[r²SCAN+D3(BJ)] GeC [Imm2, #44] (remark: doubtful): lattice parameter b = 13.40 angstrom
[PET-OMAD-S (machine-learned potential)] Rb₂TlBiCl₆ [Fm3̄m, #225]: cell volume per atom = 36 Å³ per atom
[DFT-PBE] InAlAsSb [R3m, #160], at the lattice parameters of InGaAsSb: softest optical mode frequency at q = 0 (negative if unstable) = 45.93 cm^-1
[r²SCAN+rVV10] YAl₂N₃ [P3̄m1, #164]: orientationally averaged effective hole mass (harmonic average) = 0.443 m₀
[PBE+D3(BJ)] AlB₅Sb₆ [P6̄2m, #189]: mass density = 4.911 g/cc, average nearest-neighbour interatomic distance = 2.187 angstrom, unit-cell parameter a = 6.644 angstrom, lattice parameter c = 7.178 angstrom, average distance from the Sb site to the atoms in its nearest-neighbour shell = 2.169 angstrom
[GFN1-xTB (tight binding)] WZ AlAs, ε = +1.5% along [11̄00], all other strain components zero: softest optical mode frequency at q = 0 (negative if unstable) = 40.33 cm^-1
[DFT-r2SCAN] FeZn [Pm3̄m, #221]: mean density of states in a window of roughly ±0.2 eV centred on E_F = 0.517 states/eV per atom, average band velocity magnitude at E_F = 5.647 10⁵ m/s, spin polarization ratio near the Fermi energy = -48.03 %, largest on-site spin moment = 2.811 Bohr magnetons
[DFT-PBEsol] FePtPdNi [Pmmm, #47]: net magnetization = 1.2 Bohr magnetons per atom
[DFT-PBEsol] In₂AlGaO₆ [R3, #146], +2.25% [11̄00]/[0001] shear strain (remark: doubtful): orientationally averaged effective hole mass (harmonic average) = 1.653 m₀
[PBE+D3(BJ)] Sb₂Te₃ [R3̄m, #166], +1.5% strain applied along the [112̄0] axis: mass density = 6.584 g/cc, average nearest-neighbour interatomic distance = 3.034 angstrom, shortest Sb–neighbor distance in the first coordination shell = 3.004 angstrom, distance from antimony to the furthest atom in its first coordination sphere = 3.157 angstrom, average transverse strain = -0.516 %; vs measured: unstrained Sb2Te3 (rhombohedral, R-3m): density = 6.5 g/cm³
[DFT-PBE] BaZrO2Cl2 [P4mm], at 16 GPa: electron effective mass m* = 0.76 m₀
[rSCAN] In₂GaSb₃ [C222₁, #20]: theoretical band gap = 0.0 eV
[PET-MAD-S 1.6 (machine-learned potential)] In₂Sb₂Se₃Te₃ [Imm2, #44], -1% strain applied along the [001] axis: strain energy = 0.323 meV per atom, applied uniaxial stress (σ > 0 for tension) = -0.375 GPa
[DFT-PBE] RuP₂ [Pnnm, #58], at the lattice parameters of RuAs₂: G_VRH = 96.98 GPa, Young's modulus (Voigt–Reuss–Hill average) = 205.7 GPa, Poisson's ratio (Hill) = 0.060, speed of sound (longitudinal, polycrystalline) = 6.292 km/s, transverse sound velocity v_t of the polycrystalline aggregate = 4.304 km/s
[DFT (LDA)] CoRu₂Ni [P3m1, #156]: mean density of states in a window of roughly ±0.2 eV centred on E_F = 1.240 states/eV per atom, average band velocity magnitude at E_F = 3.040 10⁵ m/s, spin polarization ratio near the Fermi energy = -15.16 %, largest on-site spin moment = 1.283 Bohr magnetons
[HSE06@PBE] Sr₂ZrSnO₆ [P4/mmm, #123], at the lattice parameters of Ba₂ZrSnO₆: theoretical minimum vertical band gap = 5.291 eV
[MACE-MPA-0 (machine-learned potential)] Cu₅Zn [P3̄m1, #164], biaxial ε_∥ = +1.2%, (112̄0) plane: cell volume per atom = 13 Å³ per atom
[DFT-PBEsol] hexagonal La₂O₃ [P3̄m1, #164], biaxial ε_∥ = -3%, (0001) plane: lattice strain perpendicular to the (0001) planes = 3.868 %
[PBE+U] CuMnAsO₄ [Pnma, #62]: unit-cell parameter a = 11.17 angstrom, lattice parameter b = 6.258 angstrom, lattice parameter c = 5.163 angstrom
[DFT-PBE] Ga₄PAs₃ [I4̄2m, #121], biaxial ε_∥ = -4.5%, (001) plane: lattice strain perpendicular to the (001) planes = 3.718 %
[DFT-r2SCAN] Li₂Cu₃MnF₈ [R3̄m, #166]: largest on-site spin moment = 4.610 Bohr magnetons
[DFT-PBEsol] MnNiB₂P₂ [Pm, #6], biaxial ε_∥ = -1.2%, (010) plane: cell volume per atom = 10 Å³ per atom
[HSEsol] Ca₂TiSnO₆ [P4mm, #99]: theoretical band gap = 3.5 eV
[DFT-PBEsol] HgZn₅STe₅ [P3m1, #156]: ΔH_f = -0.4 eV per atom